Computed values

With Stillinger-Weber (force field), we obtain for Cd2Te3Zn [No. 8] (-1% [001] uniaxial strain) an energy relative to the unstrained cell of 0.554 meV/atom and a uniaxial stress, positive in tension of -0.547 GPa.